First-principles data

| Formula | Space group | Case | Functional | Result |
|---|---|---|---|---|
| BaSi2 (barium silicide) | P4332 | - | DFT (r2SCAN) | wavenumber of the lowest-lying optical phonon at the Brillouin zone centre (negative if imaginary) 58.57 cm-1 |
| Ru3Mo4 | I4/mmm | at the lattice parameters of W3Mo4 | HSEsol | DOS within ~0.2 eV of E_F 0.764 states/eV per atom |
| LuZrInAl | P4mm | at the lattice parameters of HfZrInAl | hybrid DFT (HSE06) | calculated E_g 0.00 eV |
| Rb2RuF6 | P-3m1 | at the lattice parameters of Cs2RuF6 | HSEsol | net magnetic moment μ 0.22 Bohr magnetons per atom |
| YNiAl4Sn2 | R-3m | - | DFT (r2SCAN) | V/N 21.0 Å3/atom |
| CS14 | R-3m | - | r²SCAN+rVV10 | orientationally averaged effective hole mass (harmonic average) 2.967 m_0 |
| Nb4Mo3Ni2 | P-3m1 | - | DFT (r2SCAN) | calculated E_g 0.00 eV |
| Cd6SSeTe4 | P3m1 | - | DFT-PBEsol | E_form -0.42 eV per atom |